* CoIr [P6_3/mmc, no. 194]: LDA (remark: not the ground state) calculated band gap 0.00 eV
* Ge2NiPt7Si6 [Pm, no. 6], +1.6% strain along the [100] axis, no transverse cell relaxation: LDA mean distance to the nearest neighbour 2.398 Å, shortest distance from Ni to its first shell of neighbours 2.350 Å, longest distance from Ni to its first shell of neighbours 2.879 Å
* ordered Sn0.5Ge0.5S2 [I-4, no. 82], +2.4% [100] uniaxial strain: GGA-PBEsol mean electron effective mass 0.35 m_e
* Cr8Fe3MgO16 [P-4m2, no. 115]: PBE+U volume 11.1 Å³/atom
* rutile VO2 [P42/mnm]: RPBE net magnetic moment 0.33 μB/atom
* NbO6V2 [P-3m1, no. 164]: MACE-MPA-0 (machine-learned potential) shear modulus (Hill average) 75.60 GPa, Young's modulus (Hill average) 203.7 GPa, elastic constant C11 339.5 GPa, elastic constant C12 155.4 GPa, elastic constant C13 183.3 GPa, elastic constant C33 279.8 GPa
* AlCo6Ta [P-6m2, no. 187]: AM05 (remark: doubtful: it includes the strain energy of another functional's geometry) formation energy -0.17 eV/atom
* BiMn2O7V [Cm, no. 8]: LAK calculated band gap 1.00 eV
* ScCrV2O8 [C2/m]: r²SCAN largest spin moment on one atom 2.830 μB
* beta-silicon tetrabromide, +1.5% strain along the [001] axis, no transverse cell relaxation: r²SCAN+D3(BJ) mean electron effective mass 0.73 m_e
* Sn3SiO8 [Cmmm], +3% uniaxial strain along [001]: GGA-PBE longest distance from O to its first shell of neighbours 2.091 Å, mean transverse strain -1.013 %
* Co2IrRh [R-3m, no. 166]: GGA-PBE lattice constant a 2.655 Å, lattice constant c 25.28 Å, density 13.33 g/cm³, mean distance to the nearest neighbour 2.604 Å
* AsBaCdF [P4/nmm, no. 129]: HSE06@PBE calculated smallest direct gap 1.650 eV
* O5SnW [I4mm, no. 107], external pressure of 20 GPa: PBE+SOC calculated band gap 0.51 eV
* Al2C2Mo3Ti [P3m1, no. 156], +2% [0001] uniaxial strain: GGA-PBEsol energy relative to the unstrained cell 4.292 meV/atom, uniaxial stress, positive in tension 5.231 GPa
* CPbSiSn [Cm, no. 8]: AM05 density of states within about 0.4 eV of the Fermi level 0.329 states/eV per atom